Computed values

rev-vdW-DF2 run on RuCl3(ads) on RuAl(100) with Al termination (remark: a bond is so stretched that an adsorbate may be little more than its pieces; some starts fell apart, so it may be short-lived) finished: shortest bond from adsorbate Ru to surface Al = 2.46 Å, shortest bond from adsorbate Ru to surface Ru = 3.04 Å, shortest bond from adsorbate Cl to surface Al = 2.27 Å, Ru-Cl bond length within the adsorbate = 2.39 Å